DFT results

a C49-TiSi2/InAlAs2(110) stack was studied in r2SCAN with HSE06 band edges (remark: this method failed a lab check: a barrier's change between two contacts on one III–V crystal; this method failed a lab check: a barrier's change between two nitrides or other such compounds on Si or Ge), where its ΦBn equals 0.68 eV and its ΦBp equals 0.68 eV.